We ran rev-vdW-DF2 on MoHCp2 adsorbed on Mo(321) (remark: some starts fell apart, so it may be short-lived) and found that its d_Mo–H of the adsorbed species is 1.93 angstrom.